Computed values

Within SCAN+rVV10, SrPt2As2 in I4/mmm is found to have an electronic density of states near the Fermi level (within about 0.2 eV) of 0.419 states/eV per atom.

ZnSbSe in Pmn21 was studied in LDA, where its electronic density of states near the Fermi level (within about 0.2 eV) equals 0.313 states/eV per atom.